Simulation summary

Crystal & Symmetry & Method & Mean density of states in a window of roughly ±0.4 eV centred on EF [states/eV per atom] \\
\hline
NiCuSrP2 & I-4m2, no. 119 & mBEEF & 0.319 \\